WTiSi$_4$ (space group P4/nmm) by GGA-PBEsol → elastic constant C$_{33}$ 382.2 GPa, elastic constant C$_{44}$ 192.3 GPa, Voigt-Reuss-Hill Poisson ratio ν$_{VRH}$ 0.226
Cu$_2$Bi$_2$O$_2$SSe (space group P4mm) by rVV10 → elastic constant C$_{33}$ 92.84 GPa, elastic constant C$_{44}$ 23.79 GPa, Voigt-Reuss-Hill Poisson ratio ν$_{VRH}$ 0.330
Ag$_2$GaBSe$_4$ (space group I$\bar{4}$) by GGA-PBEsol → elastic constant C$_{33}$ 81.17 GPa, elastic constant C$_{44}$ 11.67 GPa, Voigt-Reuss-Hill Poisson ratio ν$_{VRH}$ 0.394, polycrystalline P-wave velocity 3.932 km s⁻¹, transverse sound velocity v$_t$ of the polycrystalline aggregate 1.647 km s⁻¹, Debye temperature (elastic) 199.7 K
MgRh$_5$ (space group P$\bar{6}$2m) by GGA-PBEsol → elastic constant C$_{33}$ 387.8 GPa, elastic constant C$_{44}$ 83.30 GPa, Voigt-Reuss-Hill Poisson ratio ν$_{VRH}$ 0.300, polycrystalline P-wave velocity 5.727 km s⁻¹, transverse sound velocity v$_t$ of the polycrystalline aggregate 3.060 km s⁻¹, Debye temperature (elastic) 423.5 K
Ir2Te (space group P63/mmc) by GGA-PBEsol → elastic constant C$_{33}$ 280.6 GPa, elastic constant C$_{44}$ 74.54 GPa, Voigt-Reuss-Hill Poisson ratio ν$_{VRH}$ 0.365, polycrystalline P-wave velocity 4.325 km s⁻¹, transverse sound velocity v$_t$ of the polycrystalline aggregate 1.996 km s⁻¹, Debye temperature (elastic) 254.1 K
CuHf2Sb3 (space group P-4m2) by GGA-PBEsol → elastic constant C$_{33}$ 180.7 GPa, elastic constant C$_{44}$ 46.33 GPa, Voigt-Reuss-Hill Poisson ratio ν$_{VRH}$ 0.289, polycrystalline P-wave velocity 4.143 km s⁻¹, transverse sound velocity v$_t$ of the polycrystalline aggregate 2.255 km s⁻¹, Debye temperature (elastic) 271.2 K
Y2ZnPt3 (space group R-3m) by GGA-PBEsol → elastic constant C$_{33}$ 265.6 GPa, elastic constant C$_{44}$ 37.91 GPa, Voigt-Reuss-Hill Poisson ratio ν$_{VRH}$ 0.316, polycrystalline P-wave velocity 4.354 km s⁻¹, transverse sound velocity v$_t$ of the polycrystalline aggregate 2.256 km s⁻¹, Debye temperature (elastic) 287.0 K
RbAuSe$_2$ (space group P4/mbm) by GGA-PBEsol → elastic constant C$_{33}$ 90.54 GPa, elastic constant C$_{44}$ 9.95 GPa, max. Γ phonon freq. (computed cell) 227.3 cm-1, Voigt-Reuss-Hill Poisson ratio ν$_{VRH}$ 0.285, polycrystalline P-wave velocity 2.447 km s⁻¹, transverse sound velocity v$_t$ of the polycrystalline aggregate 1.341 km s⁻¹
Sc$_2$O$_2$Te (space group P$\bar{3}$m1) by GGA-PBEsol → elastic constant C$_{33}$ 207.7 GPa, elastic constant C$_{44}$ 74.08 GPa, Voigt-Reuss-Hill Poisson ratio ν$_{VRH}$ 0.278, polycrystalline P-wave velocity 6.167 km s⁻¹, transverse sound velocity v$_t$ of the polycrystalline aggregate 3.419 km s⁻¹, Debye temperature (elastic) 455.1 K
Sc4IrZn3 (space group P4/mmm) by GGA-PBEsol → elastic constant C$_{33}$ 134.8 GPa, elastic constant C$_{44}$ 72.14 GPa, Voigt-Reuss-Hill Poisson ratio ν$_{VRH}$ 0.291, polycrystalline P-wave velocity 4.987 km s⁻¹, transverse sound velocity v$_t$ of the polycrystalline aggregate 2.709 km s⁻¹, Debye temperature (elastic) 347.2 K
Ti$_4$N$_2$PSe (space group P$\bar{6}$m2) by GGA-PBEsol → elastic constant C$_{33}$ 361.6 GPa, elastic constant C$_{44}$ 159.1 GPa, Voigt-Reuss-Hill Poisson ratio ν$_{VRH}$ 0.229, polycrystalline P-wave velocity 8.148 km s⁻¹, transverse sound velocity v$_t$ of the polycrystalline aggregate 4.833 km s⁻¹, Debye temperature (elastic) 691.1 K
Mg$_2$AgAu$_4$ (space group I4/mmm) by GGA-PBEsol → elastic constant C$_{33}$ 131.9 GPa, elastic constant C$_{44}$ 43.11 GPa, Voigt-Reuss-Hill Poisson ratio ν$_{VRH}$ 0.359, polycrystalline P-wave velocity 3.559 km s⁻¹, transverse sound velocity v$_t$ of the polycrystalline aggregate 1.668 km s⁻¹, Debye temperature (elastic) 211.9 K
NbSi$_2$C$_3$ (space group I$\bar{4}$m2) by GGA-PBEsol → elastic constant C$_{33}$ 315.2 GPa, elastic constant C$_{44}$ 78.48 GPa, Voigt-Reuss-Hill Poisson ratio ν$_{VRH}$ 0.333, polycrystalline P-wave velocity 8.373 km s⁻¹, transverse sound velocity v$_t$ of the polycrystalline aggregate 4.194 km s⁻¹, Debye temperature (elastic) 619.1 K
Zr$_6$PtBi$_2$ (space group P$\bar{6}$2m) by HSE06 hybrid DFT → elastic constant C$_{33}$ 174.5 GPa, elastic constant C$_{44}$ 78.49 GPa, max. Γ phonon freq. (computed cell) 219.9 cm-1, Voigt-Reuss-Hill Poisson ratio ν$_{VRH}$ 0.270, polycrystalline P-wave velocity 4.658 km s⁻¹, transverse sound velocity v$_t$ of the polycrystalline aggregate 2.615 km s⁻¹
TiV$_5$W$_2$ (space group I4/mmm) by GGA-PBEsol → elastic constant C$_{33}$ 322.8 GPa, elastic constant C$_{44}$ 43.87 GPa, Voigt-Reuss-Hill Poisson ratio ν$_{VRH}$ 0.379, polycrystalline P-wave velocity 5.406 km s⁻¹, transverse sound velocity v$_t$ of the polycrystalline aggregate 2.390 km s⁻¹, Debye temperature (elastic) 333.4 K
Mo$_5$NbRh$_2$ (space group P$\bar{4}$m2) by GGA-PBEsol → elastic constant C$_{33}$ 466.0 GPa, elastic constant C$_{44}$ 73.87 GPa, Voigt-Reuss-Hill Poisson ratio ν$_{VRH}$ 0.330, polycrystalline P-wave velocity 6.202 km s⁻¹, transverse sound velocity v$_t$ of the polycrystalline aggregate 3.123 km s⁻¹, Debye temperature (elastic) 420.6 K
SrCaNCl (space group R$\bar{3}$m) by GGA-PBEsol → elastic constant C$_{33}$ 103.3 GPa, elastic constant C$_{44}$ 32.30 GPa, Voigt-Reuss-Hill Poisson ratio ν$_{VRH}$ 0.245, polycrystalline P-wave velocity 5.407 km s⁻¹, transverse sound velocity v$_t$ of the polycrystalline aggregate 3.144 km s⁻¹, Debye temperature (elastic) 380.4 K
CaRhNiGe2 (space group I-4m2) by GGA-PBEsol → elastic constant C$_{33}$ 162.2 GPa, elastic constant C$_{44}$ 58.10 GPa, Voigt-Reuss-Hill Poisson ratio ν$_{VRH}$ 0.317, polycrystalline P-wave velocity 4.888 km s⁻¹, transverse sound velocity v$_t$ of the polycrystalline aggregate 2.530 km s⁻¹, Debye temperature (elastic) 329.3 K
K2NaOI (space group P4/mmm) by GGA-PBEsol → elastic constant C$_{33}$ 54.30 GPa, elastic constant C$_{44}$ 17.90 GPa, Voigt-Reuss-Hill Poisson ratio ν$_{VRH}$ 0.226, polycrystalline P-wave velocity 3.848 km s⁻¹, transverse sound velocity v$_t$ of the polycrystalline aggregate 2.289 km s⁻¹, Debye temperature (elastic) 253.1 K
MgAl2HfO6 (space group R3) by GGA-PBEsol → elastic constant C$_{33}$ 272.5 GPa, elastic constant C$_{44}$ 99.01 GPa, Voigt-Reuss-Hill Poisson ratio ν$_{VRH}$ 0.268, polycrystalline P-wave velocity 7.327 km s⁻¹, transverse sound velocity v$_t$ of the polycrystalline aggregate 4.124 km s⁻¹, Debye temperature (elastic) 640.0 K
Ta$_3$V$_2$CN$_4$ (space group P$\bar{6}$m2) by GGA-PBEsol → elastic constant C$_{33}$ 839.4 GPa, elastic constant C$_{44}$ 208.1 GPa, Voigt-Reuss-Hill Poisson ratio ν$_{VRH}$ 0.225, polycrystalline P-wave velocity 7.357 km s⁻¹, transverse sound velocity v$_t$ of the polycrystalline aggregate 4.380 km s⁻¹, Debye temperature (elastic) 672.0 K
AlGa$_3$Se$_4$F$_4$ (space group P3m1) by HSE06+D3(BJ) → elastic constant C$_{33}$ 36.22 GPa, elastic constant C$_{44}$ 11.37 GPa, Voigt-Reuss-Hill Poisson ratio ν$_{VRH}$ 0.262
Zr$_2$TiHfN$_4$ (space group P3m1) by GGA-PBEsol → elastic constant C$_{33}$ 572.3 GPa, elastic constant C$_{44}$ 112.8 GPa, Voigt-Reuss-Hill Poisson ratio ν$_{VRH}$ 0.258, polycrystalline P-wave velocity 7.412 km s⁻¹, transverse sound velocity v$_t$ of the polycrystalline aggregate 4.231 km s⁻¹, Debye temperature (elastic) 627.6 K
NbTaRuC (space group P$\bar{6}$m2) by GGA-PBEsol → elastic constant C$_{33}$ 494.7 GPa, elastic constant C$_{44}$ 67.94 GPa, Voigt-Reuss-Hill Poisson ratio ν$_{VRH}$ 0.336, polycrystalline P-wave velocity 5.806 km s⁻¹, transverse sound velocity v$_t$ of the polycrystalline aggregate 2.888 km s⁻¹, Debye temperature (elastic) 404.9 K